According to HSE06, Hf₂ZrLiN (space group P4/mmm) has a lowest zone-center optical phonon frequency (negative if imaginary) of 115.9 cm⁻¹.
According to r²SCAN, Nb₂Pt (space group I4/mcm) (under an applied pressure of 3 GPa) has a lowest zone-center optical phonon frequency (negative if imaginary) of 89.44 cm⁻¹.
According to r²SCAN, Y₂AgAuTe (space group P-6m2) (under an applied pressure of 3 GPa) has a lowest zone-center optical phonon frequency (negative if imaginary) of 45.73 cm⁻¹.
At the LDA level, GaBiO4 (space group Cmmm) (remark: doubtful) shows a lowest zone-center optical phonon frequency (negative if imaginary) of 79.40 cm⁻¹.
According to vdW-DF3-opt2, RbZnAs (space group P-6m2) has a lowest zone-center optical phonon frequency (negative if imaginary) of 72.32 cm⁻¹.
At the r²SCAN level, In2Ga2N3As (space group Pmm2) (+3.6% biaxial strain in the (010) plane, other dimensions held) shows a lowest zone-center optical phonon frequency (negative if imaginary) of 67.04 cm⁻¹.
According to PBEsol, In₂Al₂N₃P (space group Cm) (+1% [001] uniaxial strain) has a lowest zone-center optical phonon frequency (negative if imaginary) of 85.08 cm⁻¹.
According to PBEsol, InAlPAs (space group R3m) has a lowest zone-center optical phonon frequency (negative if imaginary) of 59.79 cm⁻¹, an average lattice thermal conductivity at 300 K of 31.30 W m-1 K-1, a phonon thermal conductivity perpendicular to the c-axis at 300 K of 33.59 W m-1 K-1, a lattice thermal conductivity in the c direction at 300 K of 26.71 W m-1 K-1 and a Tr(κ_L)/3 at 300 K with zero isotopic mass variance of 31.39 W m-1 K-1.
According to MACE-MPA-0 (machine-learned potential), NbAuB (space group P-62m) has a lowest zone-center optical phonon frequency (negative if imaginary) of 67.25 cm⁻¹.
At the PBEsol level, ordered MgS₀.₅Se₀.₂₅Te₀.₂₅ (space group Amm2) shows a lowest zone-center optical phonon frequency (negative if imaginary) of 45.90 cm⁻¹.
According to PBEsol, Cu₂HgSiSeS₂Te (space group Cm) (-1.5% [100] uniaxial strain) has a lowest zone-center optical phonon frequency (negative if imaginary) of 24.90 cm⁻¹.
According to PBEsol, MgLuCuP₂ (space group P3m1) has a lowest zone-center optical phonon frequency (negative if imaginary) of 92.66 cm⁻¹.
According to HSE06, TiVZn₄ (space group P4/mmm) has a lowest zone-center optical phonon frequency (negative if imaginary) of 97.25 cm⁻¹.
At the r2SCAN+rVV10 level, Pb2SnI6 (space group C2/m) shows a lowest zone-center optical phonon frequency (negative if imaginary) of 20.32 cm⁻¹.
According to PBEsol, CdBeSSe (space group Pmn2₁) (+2.4% biaxial (001) strain at constant perpendicular cell length) has a lowest zone-center optical phonon frequency (negative if imaginary) of 49.10 cm⁻¹, a mean high-frequency relative permittivity of 6.313 and a zero-frequency electronic refractive index (directional average) of 2.513.
According to vdW-DF2, RbKPdBr₄ (space group Pmmm) (under an applied pressure of 3 GPa) has a lowest zone-center optical phonon frequency (negative if imaginary) of 70.23 cm⁻¹.